[TASK] an O vacancy with added N near the interface of amorphous SiO2 on amorphous InGaZnO4, 2.2 Å into the amorphous InGaZnO4 from interface 1 (remark: one site in one model; a metastable level in HSE06; the glass itself may hold the carrier; a nearby site is lower; a lower state of another sort isn't counted; includes a wider rearrangement of the stack; an unsure charge correction; the same calculation in HSE06 missed its lab check): thermodynamic charge-state transition energy (+4/+3) measured from the valence band top of amorphous InGaZnO₄ = 0.08 eV